DFT (r2SCAN) run on GePb2Si2C4Sn [P1], +1% uniaxial strain along [001], other dimensions held finished: lowest Γ-point phonon frequency excluding acoustic modes (imaginary reported as negative) = 88.30 cm⁻¹
r2SCAN+D4 run on RbClF2 [#166] finished: lowest Γ-point phonon frequency excluding acoustic modes (imaginary reported as negative) = 62.72 cm⁻¹, average high-frequency dielectric constant = 2.022, isotropically averaged refractive index n(λ → ∞) = 1.422, Δn (ne − no) = 0.237